Computed values

| formula | space group | system | method | remark | result |
|---|---|---|---|---|---|
| CCr<sub>2</sub> | Pbcn | - | PBEsol | - | calculated VBM–CBM gap 0.0 eV |
| Fe6GeB2 | Immm | (100) surface | r²SCAN | - | workfunction 4.0 eV |
| BaGeZn | P6<sub>3</sub>/mmc | - | r2SCAN, from the Fermi surface | - | mean plasma frequency 1.84 eV |
| Ni<sub>9</sub>O<sub>10</sub>Zn | P-1 | - | r2SCAN+U | - | net magnetic moment μ 0.1 μB per atom |
| CV<sub>3</sub>Zr | Pnma | - | r²SCAN | - | heat of formation -0.3 eV atom⁻¹ |
| AgTaF6 | P42/mcm | (102) surface | r2SCAN+rVV10 | - | VBM depth below vacuum 7.7 eV |
| BiGeTe<sub>3</sub> | R-3 | - | HSE06 | - | calculated minimum direct energy gap 0.61 eV; calculated E<sub>g</sub> (with SOC) 0.06 eV |
| CrMoSe<sub>4</sub> | P-6m2 | - | r2SCAN+rVV10 | - | maximum on-site magnetic moment 2.18 Bohr magnetons; magnetic polarization J 0.00 T; magnitude of the spin polarization at the Fermi level 0.00 %; ferromagnetic stabilization energy relative to the lowest competing magnetic order -139 meV per magnetic atom |
| F<sub>6</sub>K<sub>2</sub>NaY | Fm-3m | - | r²SCAN | - | cell volume per atom 17 A^3/atom |
| O<sub>2</sub>Pd | P4<sub>2</sub>/mnm | - | r²SCAN | - | cell volume per atom 11 A^3/atom |
| Ca<sub>3</sub>O<sub>7</sub>Sn<sub>2</sub> | Cmc2<sub>1</sub> | - | r2SCANh | - | cell volume per atom 13 A^3/atom |
| CaOSc<sub>2</sub> | R-3m | - | r²SCAN | - | modulus of rigidity (G) 27.4 GPa; Young's modulus 71 GPa |
| α-FeO<sub>4</sub>S | - | - | derived from the RPA on the spins' coupling (on r2SCAN+U's orbitals) | too small to rank the orders | RPA stabilisation of the most favourable antiparallel state with respect to the ferromagnet 4 meV per magnetic atom |
| (1 0 1)-oriented MnS<sub>2</sub>Sc<sub>2</sub>Se<sub>2</sub> surface | Imma | - | r²SCAN | - | surface formation energy 0.7 J/m² |
| BeBi<sub>2</sub>Ti<sub>4</sub> | I4/mcm | - | r²SCAN | - | modulus of rigidity (G) 50 GPa; Young's modulus 125 GPa |
| FeAlO3 | R-3 | - | r2SCAN+U | - | crystallographic density D<sub>x</sub> 4.63 g cm⁻³; energy above the lowest-energy combination of other phases 38 meV per atom |